Computed values

Compound  Symmetry  Theory  Result
Mg$_{2}$Al$_{3}$InO$_{8}$  No. 8  DFT-PBEsol  lowest optical phonon at the zone centre (negative if imaginary) 48.94 cm⁻¹; mean electronic relative permittivity 3.694; long-wavelength refractive index (mean over directions) 1.922
Cd$_{2}$SnSiP$_{4}$  No. 82  DFT-r2SCAN  lowest optical phonon at the zone centre (negative if imaginary) 63.94 cm⁻¹; mean lattice thermal conductivity at 300 K 12.10 W/(m K); lattice thermal conductivity across the c axis at 300 K 12.49 W/(m K); lattice thermal conductivity along the c axis at 300 K 11.32 W/(m K); mean lattice thermal conductivity at 300 K with a single isotope of each element 12.50 W/(m K)